First-principles data

With r2SCAN+rVV10, we obtain for In6BrCl5 (space group No. 12) a formation energy of -0.89 eV/atom.
Calculations on BaMg9Al2 (space group I41/amd) with DFT (r2SCAN) yield a formation energy of -0.08 eV/atom.
Calculations on W17O47 (space group No. 10) with r2SCAN+U yield a formation energy of -2.18 eV/atom.
Calculations on ErNi4B (space group P6/mmm) with DFT (r2SCAN) yield a formation energy of -0.50 eV/atom.
With r2SCAN+U+rVV10, we obtain for Co2(CO3)Cl2 (space group No. 11) a formation energy of -1.18 eV/atom.
Calculations on Cu2Zn2Ga (space group No. 12) with DFT (r2SCAN) yield a formation energy of -0.04 eV/atom.
Calculations on Cs2Rb3InBr6 (space group No. 12) with r2SCAN+rVV10 yield a formation energy of -1.76 eV/atom.
Calculations on Ba2BiS3 (space group Immm) with r2SCAN+rVV10 yield a formation energy of -1.71 eV/atom.
With DFT (r2SCAN), we obtain for Pd2Cu5Si (space group No. 55) a formation energy of -0.20 eV/atom.
Calculations on C10H8F5O4Re (space group No. 2) with r2SCAN+rVV10 yield a formation energy of -0.65 eV/atom.
With DFT (r2SCAN), we obtain for Fe5Pt (space group No. 65) a formation energy of -0.13 eV/atom.
Calculations on Tl2Zn3TcF12 (space group No. 166) with DFT (r2SCAN) yield a formation energy of -2.42 eV/atom.
With DFT (r2SCAN), we obtain for AgBi2F8 (space group No. 12) a formation energy of -2.18 eV/atom.
With DFT (r2SCAN), we obtain for Au13Al5 (space group C2/m) a formation energy of -0.23 eV/atom.
With r2SCAN+rVV10, we obtain for La2RhTe (space group No. 166) a formation energy of -1.25 eV/atom.
Calculations on CsAgAlF6 (space group Pnma) with DFT (r2SCAN) yield a formation energy of -2.89 eV/atom.